First-principles data

Sc2Ni2Sn [P4/mbm], neutral Va_{Sc} defect, Sc-rich regime by r2SCAN (remark: ends as Ni on Sc's site beside a vacancy of Ni) -> unrelaxed E_form 3.59 eV, change in total magnetic moment 0.0 μ_B